{"formula": "low-density amorphous InGaZnO4 (5.24 g/cm³)", "case": "O atom (bonded to 3 In; 3.27 Å from the defect) at an O vacancy holding one H (charge -1; as H on metal; the missing O was bonded to 1 In, 1 Ga and 1 Zn; nearest metals Zn at 1.5 Å, Ga at 1.9 Å, In at 2.2 Å, Zn at 2.7 Å and In at 3.1 Å)", "xc": "r²SCAN", "remark": "such values missed their lab check; a learned potential made the glass; metals trap two of the electrons, and in HSE06 such forms are almost never as stable as charge +1", "C_Q (e²qQ/h) of ¹⁷O [MHz]": 4.55, "quadrupole asymmetry parameter η": 0.63}
{"formula": "α-cristobalite SiO2 (101) with silanol number αOH = 4.9 nm⁻² (single silanols)", "case": "N atom (in C6H18N3Zr; bonded to 2 C and Zr; one of 3 alike) of the adsorbed product of the step O-H* + Zr(NMe2)4 → O-Zr(NMe2)3* + HNMe2, coverage 0.61 per nm²", "xc": "r2SCAN ΔSCF on r2SCAN+rVV10 geometries", "remark": "its lab check passed, but had no case like this; the product may have lower forms", "N 1s XPS binding energy referred to the vacuum level of the surface before adsorption and calibrated to a single measured peak [eV]": 403.13}